Crystal	Space group	Case	Functional	Remark	Result
Fe2MoO6	Cc	-	r2SCAN+U	-	theoretical direct band gap 1.77 eV
GeBO<sub>2</sub>	C2	compare: mixture	DFT-LDA	-	LDA equilibrium volume 14.20 Å³ per atom; formation energy in the local density approximation -1.908 eV atom⁻¹
silicon ditelluride	Ibam	-	r2SCAN meta-GGA	-	net magnetic moment μ 0.0 Bohr magnetons per atom
Ag<sub>2</sub>TaXeF<sub>11</sub>	P1	-	a test of r2SCAN+rVV10's magnetic order (no splitting calculated)	-	mean AM spin splitting at the HSE06 level 0.000 eV
La4Fe6O15	Cm	(11-1) surface	r2SCAN meta-GGA	-	surface formation energy 1.1 J/m²
InTi<sub>3</sub>N<sub>3</sub>	Pmmm	-	r2SCAN meta-GGA	-	calculated density 5.98 g/cc; energy above the convex hull of competing phases 21 meV atom⁻¹; cohesive energy (E<sub>coh</sub>) 6.05 eV atom⁻¹; DOS at E<sub>F</sub> 0.42 per eV per atom
CrSnSeO4	P1	-	r2SCAN+U+rVV10	-	maximum magnetic moment on an individual atom 2.46 μB; μ<sub>0M</sub> 0.03 T; absolute spin polarisation at the Fermi level 54 %; E(lowest non-FM order) − E(FM) -24 meV per magnetic atom
Tl<sub>3</sub>GaSb<sub>4</sub>	Cm	-	r2SCAN+rVV10	-	bulk modulus B<sub>0</sub> 28 GPa
SrMo2O4	P42/mmc	-	r2SCAN meta-GGA	-	net magnetic moment μ 0.0 Bohr magnetons per atom
Mg<sub>3</sub>MnRu<sub>3</sub>Sb<sub>3</sub>O<sub>20</sub>	Cmm2	-	r2SCAN meta-GGA	-	stabilisation energy of the lowest-energy order found (collinear or non-collinear) with respect to the candidate's own magnetic order 0.0 meV per magnetic atom; frozen-geometry noncollinear (NCL) energy gain 0.0 meV per magnetic atom; energy gain of noncollinear order over the lowest collinear state 0.0 meV per magnetic atom; E(lowest coplanar or collinear) − E(noncoplanar) 0.0 meV per magnetic atom; magnetisation with non-collinear order allowed 0.07 T; net magnetic moment per magnetic atom with unconstrained spin directions 0.49 μB
LaCo2AlO5	P1	-	r2SCAN+U	-	calculated density 6.30 g/cc; energy above the convex hull of competing phases 62 meV atom⁻¹
MoAu<sub>3</sub>P<sub>2</sub>	Pccm	-	r2SCAN+rVV10	-	theoretical band gap 0.0 eV
LuCuO<sub>3</sub>	Pnma	-	r2SCAN+U	-	atomic volume 10 Å³ per atom
CaNF	C2/m	-	r2SCAN meta-GGA	-	theoretical direct band gap 1.33 eV
V<sub>3</sub>SiO<sub>6</sub>	I4<sub>1</sub>/amd	-	HSE06 hybrid DFT	-	mean AM spin splitting at the HSE06 level 0.002 eV
NiCoScF<sub>7</sub>	Pna2<sub>1</sub>	-	r2SCAN+U	-	calculated density 4.40 g/cc; energy above the convex hull of competing phases 24 meV atom⁻¹
Cu<sub>2</sub>ZrO<sub>4</sub>	P2	-	r2SCAN meta-GGA	-	theoretical band gap 0.5 eV
ScRu<sub>3</sub>Au	P-3m1	-	r2SCAN meta-GGA	the magnetic order is undecided	maximum magnetic moment on an individual atom 0.43 μB; μ<sub>0M</sub> 0.00 T; absolute spin polarisation at the Fermi level 0.00 %; E(lowest non-FM order) − E(FM) -3 meV per magnetic atom
Mg<sub>3</sub>NiO<sub>4</sub>	Pm-3m	-	r2SCAN+U	-	atomic volume 9 Å³ per atom
Hf2TiN4	Pnma	-	r2SCAN meta-GGA	-	theoretical direct band gap 0.34 eV
MnZn<sub>2</sub>Ga<sub>2</sub>P<sub>4</sub>	Pbcm	-	r2SCAN+rVV10	-	net magnetic moment μ 0.0 Bohr magnetons per atom
SrMn<sub>2</sub>PtTe<sub>6</sub>	C2/m	-	r2SCAN meta-GGA	-	E<sub>f</sub> -0.6 eV atom⁻¹
In3P2	Cmc21	-	r2SCAN+rVV10	-	E<sub>f</sub> -0.2 eV atom⁻¹
(11-21)-oriented Nb<sub>3</sub>Mn<sub>3</sub>BeSi<sub>2</sub> surface	P-62m	-	r2SCAN meta-GGA	-	surface formation energy 2.3 J/m²